First-principles data

When a Hf atom (bonded to 6 O at 2.04 to 2.31 Å; 2.7 Å into the monoclinic HfO2(010) from the electrode's outer plane) in a stack of monoclinic HfO2(010) between Mo(110) electrodes with 5.6 more O per nm² is calculated with r²SCAN ΔSCF (remark: atoms' shifts narrowly missed their lab check; one small model of the interface; a final state screened by an electron from the metal, up to 1 eV under the poorly screened one; the shift's zero is unsure by a few tenths of an eV; the frozen core made Hf's shifts 21% too large in test molecules), the Hf 4f XPS chemical shift referenced to the average binding energy of sites 3 to 5.5 Å from the metal in monoclinic HfO2(010) is -0.71 eV.

We ran LAK ΔSCF on r²SCAN geometries on a Hf atom (bonded to 7 O at 2.07 to 2.36 Å; 2.9 Å from the defect's centre; 2.7 Å into the amorphous HfO2 from the electrode's outer plane) at O on N's site (in the electrode's outer plane) in a stack of TiN(001)/a-HfO2/TiN(001) stack with 5.2 extra O atoms per nm² (remark: atoms' shifts narrowly missed their lab check; one small model of the interface; the stack has a lower, rebuilt form; the frozen core made Hf's shifts 21% too large in test molecules) and found that its Hf 4f chemical shift relative to the same atom in the absence of the defect is 0.00 eV.

We ran LAK ΔSCF on r²SCAN geometries on a Hf atom (bonded to 7 O at 2.00 to 2.30 Å; bonded to the added O; 2.7 Å into the monoclinic HfO2(010) from the electrode's outer plane) at interstitial O (1.5 Å into the monoclinic HfO2(010) from the electrode's outer plane) in a stack of W(110)/m-HfO2(010)/W(110) MIM structure with 5.6 added oxygen atoms per nm² (remark: atoms' shifts narrowly missed their lab check; one small model of the interface; a final state screened by an electron from the metal, up to 1 eV under the poorly screened one; the shift's zero is unsure by a few tenths of an eV; the frozen core made Hf's shifts 21% too large in test molecules) and found that its Hf 4f core-level shift relative to the mean binding energy 3 to 5.5 Å from the metal in defect-free monoclinic HfO2(010) is -0.68 eV.

When a Hf atom (bonded to 2 H at 1.92 to 2.00 Å and 6 O at 2.09 to 2.57 Å; bonded to the added H; 1.3 Å into the monoclinic HfO2 from the interface) at an O vacancy with added 2 H (charge -2; 1.2 Å into the monoclinic HfO2 from the interface) in a stack of monoclinic HfO2(001) slab supported on non-crystalline SiO2 is calculated with r²SCAN ΔSCF on HSE06 geometries (remark: atoms' shifts narrowly missed their lab check; one small model of the interface; the frozen core made Hf's shifts 21% too large in test molecules), the Hf 4f core-electron binding energy (CEBE) minus its mean inside the monoclinic HfO2 without the defect is -1.77 eV.

When a Hf atom (bonded to 5 O at 2.00 to 2.29 Å and 1 F at 2.12 Å; bonded to the added F; 0.4 Å into the amorphous HfO2 from the interface) at an O vacancy with added F (charge +1; 0.3 Å into the amorphous InGaZn4O7 from the interface) in a stack of HfO2 on InGaZn4O7 (both amorphous) is calculated with HSE06 ΔSCF (remark: atoms' shifts narrowly missed their lab check; one small model of the interface; the frozen core made Hf's shifts 21% too large in test molecules), the Hf 4f CLS vs. mean BE inside defect-free a-HfO2 is 0.55 eV.

When a palladium dopant on a hafnium site (PdHf) in monoclinic HfO2 in P21/c (charge -2, atom: Hf with 7 O at 1.95 to 2.28 Å, 4.0 Å from the defect) is calculated with HSE06 ΔSCF on r²SCAN geometries (remark: such values missed their lab check, which had only other elements; the frozen core may make Hf's shifts 10 to 20% too large), the Hf 4f XPS chemical shift relative to the defect-free host is -0.77 eV.

We ran PBEsol ΔSCF on HSE06 geometries on a Hf atom (bonded to 6 O at 1.91 to 2.27 Å; 2.2 Å into the amorphous HfO2 from the interface) in a stack of HfO2 on Al2O3 (both amorphous) (remark: atoms' shifts narrowly missed their lab check; one small model of the interface; the frozen core made Hf's shifts 21% too large in test molecules) and found that its hafnium 4f binding energy minus its average over the interior of the amorphous HfO2 layer is -0.04 eV, its initial-state shift ΔE_B of the Hf 4f level relative to its mean in the interior of the amorphous HfO2 is -0.16 eV and its final-state part of the Hf 4f CLS (vs. a-HfO2 interior mean) is 0.12 eV.

We ran HSE06 ΔSCF on a Hf atom (bonded to 7 O at 2.03 to 2.22 Å; 2.1 Å from the defect's centre; 6.1 Å into the amorphous HfO2 from the interface) at an O vacancy (charge +2; 4.4 Å into the amorphous HfO2 from the interface) in a stack of amorphous HfO2 on amorphous In3GaZn2O8 (remark: atoms' shifts narrowly missed their lab check; one small model of the interface; includes a wider rearrangement of the stack; atoms move off their sites; the defect has rebonded away from its first site; the frozen core made Hf's shifts 21% too large in test molecules) and found that its Hf 4f chemical shift relative to the same atom in the absence of the defect is 0.40 eV.

We ran PBEsol ΔSCF on HSE06+D3(BJ) geometries on a Hf atom (bonded to 5 O at 1.93 to 2.43 Å and 1 S at 2.94 Å; 1.4 Å into the amorphous HfO2 from the interface) in a stack of a-HfO2/ML-WS2 (remark: atoms' shifts narrowly missed their lab check; one small model of the interface; the frozen core made Hf's shifts 21% too large in test molecules) and found that its hafnium 4f binding energy minus its average over the interior of the amorphous HfO2 layer is -0.15 eV, its initial-state shift ΔE_B of the Hf 4f level relative to its mean in the interior of the amorphous HfO2 is -0.13 eV and its final-state part of the Hf 4f CLS (vs. a-HfO2 interior mean) is -0.02 eV.

When a Hf atom (bonded to 7 O at 2.10 to 2.23 Å; 6.0 Å into the amorphous HfO2 from the interface) in a stack of amorphous HfO2 on amorphous In2O3 is calculated with r²SCAN ΔSCF on HSE06 geometries (remark: atoms' shifts narrowly missed their lab check; one small model of the interface; the frozen core made Hf's shifts 21% too large in test molecules), the hafnium 4f binding energy minus its average over the interior of the amorphous HfO2 layer is -0.07 eV.

When a Hf atom (bonded to 8 O at 2.03 to 2.78 Å; 3.4 Å into the amorphous HfO2 from the interface) in a stack of HfO2 on the In-terminated InP(001) surface is calculated with HSE06 ΔSCF (remark: atoms' shifts narrowly missed their lab check; one small model of the interface; the frozen core made Hf's shifts 21% too large in test molecules), the hafnium 4f binding energy minus its average over the interior of the amorphous HfO2 layer is -0.06 eV.

When the fluorine-vacancy pair (FO–VZr) in ordered Hf0.5Zr0.5O2 in Pc (polar orthorhombic phase, Hf and Zr in alternate (001) planes, charge -3, on the O site with 2 Zr at 2.04 to 2.16 Å and 1 Hf at 2.13 Å, atom: Hf with 6 O at 2.02 to 2.26 Å and 1 F at 2.11 Å, 2.1 Å from the defect) is calculated with HSE06 ΔSCF on r²SCAN geometries (remark: such values missed their lab check, which had only other elements; the frozen core may make Hf's shifts 10 to 20% too large), the Hf 4f XPS chemical shift relative to the defect-free host is -0.13 eV.

When a Hf atom (bonded to 5 O at 1.98 to 2.08 Å; 2.7 Å into the amorphous HfO2 from the interface) in a stack of HfO2/Si(001) interface is calculated with HSE06 ΔSCF (remark: atoms' shifts narrowly missed their lab check; one small model of the interface; the frozen core made Hf's shifts 21% too large in test molecules), the hafnium 4f binding energy minus its average over the interior of the amorphous HfO2 layer is -0.55 eV.

We ran r²SCAN ΔSCF on HSE06 geometries on a Hf atom (bonded to 7 O at 2.02 to 2.47 Å; 6.1 Å into the amorphous HfO2 from the interface) in a stack of HfO2 on the Ga-terminated GaAs(001) surface (remark: atoms' shifts narrowly missed their lab check; one small model of the interface; the frozen core made Hf's shifts 21% too large in test molecules) and found that its hafnium 4f binding energy minus its average over the interior of the amorphous HfO2 layer is 0.27 eV.

We ran r²SCAN ΔSCF on HSE06+D3(BJ) geometries on a Hf atom (bonded to 6 O at 1.99 to 2.27 Å; 2.6 Å from the defect's centre; 5.1 Å into the amorphous HfO2 from the interface) at interstitial H (charge +1; 5.9 Å into the amorphous HfO2 from the interface) in a stack of a-HfO2/ML-MoS2 (remark: atoms' shifts narrowly missed their lab check; one small model of the interface; the frozen core made Hf's shifts 21% too large in test molecules) and found that its Hf 4f chemical shift relative to the same atom in the absence of the defect is 0.48 eV.

We ran r²SCAN ΔSCF on the hafnium-fluorine pair (Hf_Si–F_i) in α-quartz SiO2 in P3221 (charge -1, atom: Hf with 4 O at 1.95 to 2.00 Å and 1 F at 2.00 Å, part of the defect) (remark: such values missed their lab check, which had only other elements; the frozen core may make Hf's shifts 10 to 20% too large) and found that its Hf 4f BE shift referenced to the hafnium-on-silicon defect with charge 0 is -1.37 eV, its initial-state component of the Hf 4f XPS chemical shift, referenced to hafnium substituting for silicon in the 0 charge state is -1.36 eV and its final-state screening term in ΔE_B(Hf 4f) relative to Hf_Si(q = 0) is -0.01 eV.

When a Hf atom (bonded to 8 O at 2.07 to 2.50 Å; 4.8 Å into the amorphous HfO2 from the SiO2/HfO2 interface nearest the channel's lower face) in a stack of Si(001) channel with Al-doped HfO2/SiO2 as gate dielectric is calculated with PBEsol ΔSCF on HSE06 geometries (remark: atoms' shifts narrowly missed their lab check; one small model of the interface; a final state kept from drawing electrons into an empty level; the frozen core made Hf's shifts 21% too large in test molecules), the hafnium 4f binding energy minus its average over the interior of the amorphous HfO2 layer is 0.18 eV, the initial-state shift ΔE_B of the Hf 4f level relative to its mean in the interior of the amorphous HfO2 is 0.25 eV and the final-state part of the Hf 4f CLS (vs. a-HfO2 interior mean) is -0.07 eV.

We ran PBEsol ΔSCF on HSE06 geometries on a Hf atom (bonded to 6 O at 2.06 to 2.59 Å and 1 Si at 2.68 Å; 1.7 Å from the defect's centre; 1.2 Å into the orthorhombic Hf0.5Zr0.5O2 from the interface) at an O vacancy (charge -2; 0.3 Å into the orthorhombic Hf0.5Zr0.5O2 from the interface) in a stack of o-Hf0.5Zr0.5O2(100) on a-SiO2 (remark: atoms' shifts narrowly missed their lab check; one small model of the interface; the alloy is an ordered stand-in; the frozen core made Hf's shifts 21% too large in test molecules) and found that its Hf 4f chemical shift relative to the same atom in the absence of the defect is -1.50 eV, its Hf 4f ΔBE, initial-state part (with defect minus without, same atom) is -0.84 eV and its final-state component of the Hf 4f CLS vs. the same atom in the defect-free cell is -0.66 eV.

When a Hf atom (bonded to 5 O at 1.98 to 2.13 Å; 1.4 Å into the amorphous HfO2 from the interface) in a stack of HfO2 on InGa3Zn2O8 (both amorphous) is calculated with PBEsol ΔSCF on HSE06 geometries (remark: atoms' shifts narrowly missed their lab check; one small model of the interface; the frozen core made Hf's shifts 21% too large in test molecules), the hafnium 4f binding energy minus its average over the interior of the amorphous HfO2 layer is 0.00 eV, the initial-state shift ΔE_B of the Hf 4f level relative to its mean in the interior of the amorphous HfO2 is -0.08 eV and the final-state part of the Hf 4f CLS (vs. a-HfO2 interior mean) is 0.08 eV.

When a Hf atom (bonded to 7 O at 2.05 to 2.44 Å; 2.5 Å into the amorphous HfO2 from the interface) in a stack of HfO2/Ge(001) interface is calculated with HSE06 ΔSCF (remark: atoms' shifts narrowly missed their lab check; one small model of the interface; the frozen core made Hf's shifts 21% too large in test molecules), the hafnium 4f binding energy minus its average over the interior of the amorphous HfO2 layer is 0.38 eV.

When a Hf atom (bonded to 7 O at 2.07 to 2.29 Å; 1.0 Å into the orthorhombic Hf0.5Zr0.5O2 from the interface) in a stack of o-Hf0.5Zr0.5O2(100) on a-Al2O3 is calculated with r²SCAN ΔSCF on HSE06 geometries (remark: atoms' shifts narrowly missed their lab check; one small model of the interface; the alloy is an ordered stand-in; the frozen core made Hf's shifts 21% too large in test molecules), the Hf 4f BE shift (vs. mean line inside orthorhombic Hf0.5Zr0.5O2) is 0.21 eV.

When Hf on In's site next to interstitial O in bixbyite In2O3 in Ia-3 (charge +1, on the In site with 6 O at 2.13 to 2.23 Å, atom: Hf with 7 O at 2.08 to 2.19 Å, part of the defect) is calculated with r²SCAN ΔSCF (remark: such values missed their lab check, which had only other elements; the frozen core may make Hf's shifts 10 to 20% too large), the Hf 4f BE shift referenced to the hafnium-on-indium defect with charge +1 is -0.16 eV, the initial-state component of the Hf 4f XPS chemical shift, referenced to hafnium substituting for indium in the +1 charge state is -0.16 eV and the final-state screening term in ΔE_B(Hf 4f) relative to Hf_In(q = +1) is 0.00 eV.